Crystal & Symmetry & Theory & ΔE$_f$ [eV per atom] \\
\hline
RuTeS & No. 198 & r2SCAN+rVV10 & -0.51 \\
Hg$_5$W$_{18}$O$_{54}$ & No. 189 & r2SCAN & -2.15 \\